Computed values

monoclinic AgAsIn2Te2(010) surface in Cc by r2SCAN+rVV10 -> ionization energy 4.98 eV
Y2NiMnO6 in P21/c, (111) surface by r2SCAN+U -> ionization energy 6.11 eV
monoclinic AlCuSeTe(010) surface in Cc by r²SCAN -> ionization energy 5.34 eV
monoclinic Ga2HgSe3(100) surface in C2/m by r²SCAN -> ionization energy 5.38 eV
tetragonal BeHg4S5(100) surface in I-4 by r2SCAN+rVV10 -> ionization energy 5.80 eV
Zn2Si2SbAs3 in C2, (001) surface by r²SCAN -> ionization energy 4.83 eV
monoclinic CsHO4SiSr(10-1) surface in P21 by r²SCAN -> ionization energy 3.85 eV
orthorhombic Cs2Pd3S4(001) surface in Fmmm by r2SCAN+rVV10 -> ionization energy 3.59 eV
K2ZnSi2O6 in C2221, (110) surface by r²SCAN -> ionization energy 5.34 eV
monoclinic AlCuSTe(010) surface in Cc by r²SCAN -> ionization energy 5.37 eV
Ba2Zr7O16 in R-3, (11-23) surface by r2SCAN+rVV10 -> ionization energy 6.32 eV
tetragonal CsLiO2Zn(001) surface in I-4m2 by r2SCAN+rVV10 -> ionization energy 1.92 eV